DFT results

r2SCAN+rVV10 predicts that LiIn₂PS₂ (#119) has a shear modulus of elasticity of 23 GPa and a tensile modulus of 59 GPa.
r2SCAN+U predicts that NH4MnF3 (Pnma) has a shear modulus of elasticity of 31 GPa and a tensile modulus of 81 GPa.
r2SCAN gives ScNb₄C₄ (#87) a shear modulus of elasticity of 158 GPa and a tensile modulus of 384 GPa.
r2SCAN+rVV10 predicts that Ca₅Au₄ (#14) has a shear modulus of elasticity of 18 GPa and a tensile modulus of 48 GPa.
r2SCAN gives Sc₆N₅ (#12) a shear modulus of elasticity of 137 GPa and a tensile modulus of 325 GPa.
r2SCAN gives SmMn6Sn4Ge2 (P6/mmm) a shear modulus of elasticity of 54 GPa and a tensile modulus of 127 GPa.
r2SCAN gives Mg₂ZnS₃ (#36) a shear modulus of elasticity of 24 GPa and a tensile modulus of 65 GPa.
r2SCAN+rVV10 predicts that Ca₃SbP (#221) has a shear modulus of elasticity of 31 GPa and a tensile modulus of 76 GPa.
r2SCAN+rVV10 gives K2P2S6 (Immm) a shear modulus of elasticity of 7 GPa and a tensile modulus of 19 GPa.
r2SCAN gives Sc6GeS3 (C2/m) a shear modulus of elasticity of 47 GPa and a tensile modulus of 118 GPa.
r2SCAN+rVV10 gives TaBSe (R-3m) a shear modulus of elasticity of 53 GPa and a tensile modulus of 130 GPa.
r2SCAN predicts that tialite (aluminum titanate) has a shear modulus of elasticity of 105 GPa and a tensile modulus of 268 GPa. When Al2TiO5 (Cmcm) is measured, the Young's modulus is 17 GPa (ceramic).